Computed values

## AcH₂ (110) grown on CsS (101)
r2SCAN+rVV10 results
shortest interatomic distance across the interface: 2.85 angstrom
dipole potential step across the interface: 1.13 eV

## GaF₃ (01-12) grown on AlPO₄ (10-10), lattice match 2
r2SCAN+rVV10 results
shortest interatomic distance across the interface: 1.73 angstrom

## BaSnF₆ (01-12) grown on CaPtO₃ (010)
r2SCAN+rVV10 results
shortest interatomic distance across the interface: 2.16 angstrom
dipole potential step across the interface: 4.27 eV

## TiW (111) [bcc (111)] grown on CdF₂ (111)
r2SCAN+rVV10 results
shortest interatomic distance across the interface: 1.91 angstrom
dipole potential step across the interface: -1.32 eV